Within r2SCAN+rVV10, a surface Si atom (bonded to 3 Si, and to N of the adsorbate; 1.5 Å below the adsorbate-free surface's top heavy atom) beside reacted NF3 (split into N (on Si) and 3 × F (on Si)) on bare Si(100) p(2×2) surface with tilted dimers (at a coverage of 0.85/nm²) (remark: other products may be lower) is found to have a min. Si-Si bond distance of 2.31 angstrom, a maximum bond distance r_max(Si–Si) of 2.47 angstrom and a Si–N(ads) bond length of 1.79 angstrom. the step H₂* + F* → HF* + H* on the (0001) facet of Ru was studied in r2SCAN+rVV10//rev-vdW-DF2 (remark: not checked against measurements), where its ΔE_r (each adsorbed species calculated separately) equals 0.18 eV. OZn in P6₃mc (WZ, [21̄1̄0] tension, other σ_ij = 0) was studied in r²SCAN, where its length of the most stretched Zn–O bond at 12.5% tensile strain equals 2.013 angstrom, its length of the most stretched Zn–O bond at 15% tensile strain equals 2.025 angstrom, its length of the most stretched Zn–O bond at 17.5% tensile strain equals 2.034 angstrom, its length of the most stretched Zn–O bond at 18.8% tensile strain equals 2.037 angstrom and its length of the most stretched Zn–O bond at 20% tensile strain equals 2.036 angstrom. Within rev-vdW-DF2//r2SCAN+rVV10, the etch step (*Ge)2(*GeCl)GeCl + Br2(g) → (*Ge)2GeBrCl + *GeBrCl (Br2 breaking the Ge-Ge dimer bond) on Ge(100)-(2×1):Cl with one Cl per dimer atom (cell area 1.28 nm²) (remark: r2SCAN+rVV10 missed its lab check on barriers; a lower path may exist) is found to have a barrier height ΔE‡ above the adsorbed pre-reaction complex of 0.29 eV, a TS energy relative to isolated reactants of 0.07 eV, an E_a (reverse) of 1.12 eV and an overall activation energy (maximum energy increase from any state to any subsequent state) of 0.29 eV. Within HSE06, Os_{Si} in α-quartz O₂Si in P3₂21 (net magnetization 2 μB (q = -2), 3 μB (q = -3)) (remark: an unsure charge correction) is found to have an E(3-/2-) - E_VBM of 7.24 eV and an E_CBM - E(3-/2-) of 0.58 eV. N(CH₃)₂-covered Al-terminated Al₃Ta(110) (supercell area of 1.4 nm²) was studied in rev-vdW-DF2 (remark: not checked against measurements; the surface itself rearranges; at best metastable in rev-vdW-DF2; a forced packing, past saturation; may be far too high, as forms that rebuild the surface were set aside), where its mean formation energy per adsorbate at 7.2 per nm², referenced to CH₄(g), NH₃(g) and H₂(g) equals 2.08 eV. Rh(CH2CHCH)(CO)2 adsorbed on Al/Rh-terminated RhAl(110) was studied in r2SCAN+rVV10//rev-vdW-DF2 (remark: the same calculation in rev-vdW-DF2 missed its lab check), where its formation energy ΔE_f with respect to solid rhodium and gaseous CH₄, H₂O and H₂ equals 5.94 eV. Within optB88-vdW//rev-vdW-DF2, splitting of chemisorbed MoO₂Cl₂ into adsorbed MoO₂Cl and a chlorine adatom on Si-terminated Mo₅Si₃(110) (remark: the same calculation in rev-vdW-DF2 missed its lab check; the barrier may be too low, as DFT didn't follow the whole path; it probably has a faster way to split) is found to have a transition-state energy relative to the adsorbed reactant of 0.46 eV and an E_TS − E(gas-phase reactant) of -2.11 eV.